DFT results

1. ordered In₀.₂₅Ga₀.₇₅P₀.₂₅As₀.₇₅ in Pm, monoclinic, -2.25% [010] uniaxial strain, lateral dimensions fixed: GGA-PBEsol mean distance to the nearest neighbour 2.419 Å, shortest distance from In to its first shell of neighbours 2.512 Å, longest distance from In to its first shell of neighbours 2.571 Å
2. cubic perovskite WSrO₃, constrained to the BaWO₃ lattice: r²SCAN mean distance to the nearest neighbour 2.193 Å, mean distance from the Sr site to its 12 nearest neighbours 2.864 Å
3. ordered SnGe₁.₅Si₀.₅N₄ in C2, monoclinic, +3.6% biaxial strain in (001), no Poisson relaxation: GGA-PBE mean distance to the nearest neighbour 1.885 Å, shortest distance from Si to its first shell of neighbours 1.802 Å, longest distance from Si to its first shell of neighbours 1.808 Å
4. B2 CoFe in Pm-3m, -3% biaxial strain in the (001) plane, other dimensions held: GGA-PBEsol mean distance to the nearest neighbour 2.376 Å, shortest distance from Fe to its first shell of neighbours 2.376 Å, longest distance from Fe to its first shell of neighbours 2.376 Å
5. Ni₂Hf in Immm, orthorhombic, constrained to the VNi₂ lattice: GGA-PBEsol mean distance to the nearest neighbour 2.439 Å, mean distance from the Hf site to its 12 nearest neighbours 2.511 Å
6. Mo₂Ta₂HfC₅ in C2/m, monoclinic, [100], [010] shear strain component = +3%: GGA-PBE mean distance to the nearest neighbour 2.173 Å, shortest distance from Mo to its first shell of neighbours 2.153 Å, longest distance from Mo to its first shell of neighbours 2.344 Å
7. vacancy-ordered double perovskite Cs2SnCl6 in Fm-3m, +2% biaxial strain in the (001) plane, other dimensions held: GGA-PBE mean distance to the nearest neighbour 2.782 Å, shortest distance from Cs to its first shell of neighbours 3.842 Å, longest distance from Cs to its first shell of neighbours 3.877 Å
8. Ta₂ScLaO₈ in Cm, monoclinic, +1.5% [001] uniaxial strain, lateral dimensions fixed: GGA-PBEsol mean distance to the nearest neighbour 1.985 Å, shortest distance from Ta to its first shell of neighbours 1.837 Å, longest distance from Ta to its first shell of neighbours 2.154 Å
9. cobalt chloride, 2D form, +3.6% equibiaxial in-plane strain: GGA-PBE mean distance to the nearest neighbour 2.474 Å, height between the outermost atoms 2.539 Å, shortest distance from Cl to its first shell of neighbours 2.474 Å, longest distance from Cl to its first shell of neighbours 2.474 Å
10. BiCu₄As₃S₄ in Pm, monoclinic, +1.6% biaxial strain in (001), no Poisson relaxation: GGA-PBEsol mean distance to the nearest neighbour 2.310 Å, shortest distance from As to its first shell of neighbours 2.293 Å, longest distance from As to its first shell of neighbours 2.575 Å
11. MnPTe₃ in C2/m, monoclinic, -3% biaxial strain in (001), no Poisson relaxation: rev-vdW-DF2 mean distance to the nearest neighbour 2.470 Å, shortest distance from P to its first shell of neighbours 2.181 Å, longest distance from P to its first shell of neighbours 2.181 Å
12. ordered Ge₀.₇₅Si₀.₂₅ in R-3m, rhombohedral, [11-20], [1-100] shear strain component = +3%: GGA-PBE mean distance to the nearest neighbour 2.426 Å, shortest distance from Ge to its first shell of neighbours 2.432 Å, longest distance from Ge to its first shell of neighbours 2.492 Å